Computed values

| crystal | system | theory | remark | spin-splitting energy E(S = 1) − E(S = 0) [kJ/mol] |
|---|---|---|---|---|
| gaseous Ru(Me-amd)2(NH2)2(CO) | Me-amd: N,N'-dimethylacetamidinate | r2SCAN-D4//ωB97X-D3(BJ) | a species has a lower, rearranged form | 17.9 |
| gaseous Ru(acac)2(NH2)2(CO) | acac: acetylacetonate | PBE0-D3(BJ)//ωB97X-D3(BJ) | a species has a lower, rearranged form | 30.4 |
| gaseous Ru(OOH)Cl3 | - | ωB97M-V//ωB97X-D3(BJ) | - | 23.1 |
| gaseous Rh(NH2)2Cl | - | PBE0-D3(BJ)//ωB97X-D3(BJ) | - | 40.6 |
| gaseous NiHBrCl2 | - | ωB97M-V//ωB97X-D3(BJ) | spin-contaminated; a species has a lower, rearranged form | 1.0 |